Computed values

We ran r2SCAN meta-GGA on MgBeSnPbAs4 in I-4, #82 and found that its theoretical density is 5.369 g cm⁻³, its nearest-neighbor distance averaged over all atoms is 2.427 angstrom, its a-axis length is 5.828 angstrom, its c-axis lattice parameter is 12.00 angstrom, its average distance from Sn to its 4 nearest neighbors is 2.645 angstrom and its average distance from Pb to its 4 nearest neighbors is 2.708 angstrom.